Calculated properties

formula, case, method, remark, +1/0 trap level above the In₀.₅Ga₀.₅As valence band edge [eV]
near-interface oxygen vacancy in the Al₂O₃/As-terminated In₀.₅Ga₀.₅As(001) stack, "1.8 Å into the amorphous Al2O3 from interface 1, the upper As-terminated (001) face of In0.5Ga0.5As against Al2O3", HSE06, one site in one model; one charge is only metastable; the carrier is trapped on other atoms nearby; this method missed its lab check, -0.30